DFT results

Q: What does DFT (r2SCAN) give for tetragonal Ni2B (#140)?
A: The width of the spectral range with hyperbolic behavior is 0.00 eV, the C* is 5, the CIE L* is 78, the a* is 1, the colour coordinate b* is -4 and the lowest principal plasma energy is 4.70 eV.

Q: What does DFT (r2SCAN) give for cubic CaCdIn6 (#225)?
A: The width of the spectral range with hyperbolic behavior is 0.00 eV, the C* is 3, the CIE L* is 95, the a* is -1, the colour coordinate b* is 3 and the lowest principal plasma energy is 7.55 eV.

Q: What does r2SCAN+rVV10 give for triclinic TlPbTe2Cl2 (#2)?
A: The width of the spectral range with hyperbolic behavior is 2.09 eV, the C* is 38, the CIE L* is 75, the a* is 6, the colour coordinate b* is 38 and the lowest principal plasma energy is 0.09 eV.

Task: estimate the r2SCAN+rVV10 result for SrAu4Zn (P-6m2).
Answer: width of the spectral range with hyperbolic behavior 0.00 eV, C* 20, CIE L* 85, a* 3, colour coordinate b* 19 and lowest principal plasma energy 4.95 eV

Task: estimate the r2SCAN+rVV10 result for Mg2PdIn (P4/mmm).
Answer: width of the spectral range with hyperbolic behavior 0.00 eV, C* 2, CIE L* 87, a* 2, colour coordinate b* -1 and lowest principal plasma energy 7.30 eV

Task: estimate the DFT (r2SCAN) result for tetragonal LiCa3Al8 (#115).
Answer: width of the spectral range with hyperbolic behavior 0.00 eV, C* 7, CIE L* 79, a* 6, colour coordinate b* -3 and lowest principal plasma energy 5.67 eV

Task: estimate the DFT (r2SCAN) result for ZnAl (R-3m).
Answer: width of the spectral range with hyperbolic behavior 0.00 eV, C* 1, CIE L* 94, a* 0.00, colour coordinate b* -1 and lowest principal plasma energy 10.12 eV

Task: estimate the DFT (r2SCAN) result for LiPdZn2 (Fm-3m).
Answer: width of the spectral range with hyperbolic behavior 0.00 eV, C* 25, CIE L* 94, a* -7, colour coordinate b* 23 and lowest principal plasma energy 8.57 eV

Task: estimate the r2SCAN+rVV10 result for LuInSn2 (P4/mmm).
Answer: width of the spectral range with hyperbolic behavior 0.00 eV, C* 2, CIE L* 88, a* 0.00, colour coordinate b* 2 and lowest principal plasma energy 7.36 eV

Task: estimate the DFT (r2SCAN) result for trigonal SnSbTe (#164).
Answer: width of the spectral range with hyperbolic behavior 0.00 eV, C* 3, CIE L* 74, a* 0.00, colour coordinate b* -3 and flat-surface solar absorptance 54 %

Task: estimate the r2SCAN+rVV10 result for ZrSi2-type LuGe2.
Answer: width of the spectral range with hyperbolic behavior 0.00 eV, C* 6, CIE L* 78, a* 4, colour coordinate b* 5 and lowest principal plasma energy 4.15 eV

Q: What does DFT (r2SCAN) give for cubic LiHfCu4 (#216)?
A: The width of the spectral range with hyperbolic behavior is 0.00 eV, the C* is 10, the CIE L* is 81, the a* is 2, the colour coordinate b* is 10 and the lowest principal plasma energy is 4.37 eV.

Task: estimate the r2SCAN+rVV10 result for CsScPt4P2 (P4/mmm).
Answer: width of the spectral range with hyperbolic behavior 0.00 eV, C* 3, CIE L* 72, a* 2, colour coordinate b* 3 and lowest principal plasma energy 1.49 eV

Q: What does DFT (r2SCAN) give for tetragonal Na3MgPd2Cd4 (#127)?
A: The width of the spectral range with hyperbolic behavior is 0.00 eV, the C* is 7, the CIE L* is 90, the a* is 1, the colour coordinate b* is 6 and the lowest principal plasma energy is 4.10 eV.

Task: estimate the r2SCAN+rVV10 result for Zr2InC MAX phase (#194).
Answer: width of the spectral range with hyperbolic behavior 0.00 eV, C* 4, CIE L* 76, a* -3, colour coordinate b* 3 and lowest principal plasma energy 1.81 eV

Q: What does r2SCAN+rVV10 give for TiTe (P63/mmc)?
A: The width of the spectral range with hyperbolic behavior is 0.00 eV, the C* is 2, the CIE L* is 65, the a* is 1, the colour coordinate b* is 2 and the lowest principal plasma energy is 1.56 eV.

Q: What does r2SCAN+rVV10 give for orthorhombic Ca2In (#62)?
A: The width of the spectral range with hyperbolic behavior is 0.00 eV, the C* is 3, the CIE L* is 81, the a* is -3, the colour coordinate b* is 1 and the lowest principal plasma energy is 1.67 eV.

Q: What does DFT (r2SCAN) give for cubic NiZn3 (#225)?
A: The width of the spectral range with hyperbolic behavior is 0.00 eV, the C* is 17, the CIE L* is 68, the a* is 4, the colour coordinate b* is -16 and the lowest principal plasma energy is 8.09 eV.

Task: estimate the r2SCAN+rVV10 result for tetragonal ThSiSe (#139).
Answer: width of the spectral range with hyperbolic behavior 0.87 eV, C* 6, CIE L* 66, a* -1, colour coordinate b* -6 and lowest principal plasma energy 0.67 eV

Task: estimate the DFT (r2SCAN) result for tetragonal Pd5HgSe (#123).
Answer: width of the spectral range with hyperbolic behavior 0.00 eV, C* 3, CIE L* 82, a* 0.00, colour coordinate b* 3 and lowest principal plasma energy 2.87 eV

Task: estimate the DFT (r2SCAN) result for Sc2PdPt (P4/mmm).
Answer: width of the spectral range with hyperbolic behavior 0.00 eV, C* 34, CIE L* 74, a* -1, colour coordinate b* 34 and lowest principal plasma energy 6.63 eV

Q: What does r2SCAN+rVV10 give for BaPb2Sb2 (R-3m)?
A: The width of the spectral range with hyperbolic behavior is 0.00 eV, the C* is 6, the CIE L* is 77, the a* is 0.00, the colour coordinate b* is -6 and the flat-surface solar absorptance is 51 %.

Task: estimate the DFT (r2SCAN) result for hexagonal Ca2PdSiC6 (#187).
Answer: width of the spectral range with hyperbolic behavior 1.01 eV, C* 27, CIE L* 79, a* -5, colour coordinate b* 26 and lowest principal plasma energy 0.93 eV

Task: estimate the r2SCAN+rVV10 result for rhombohedral Ba3Pt2Sb2 (#166).
Answer: width of the spectral range with hyperbolic behavior 0.17 eV, C* 8, CIE L* 63, a* 6, colour coordinate b* 6 and lowest principal plasma energy 0.53 eV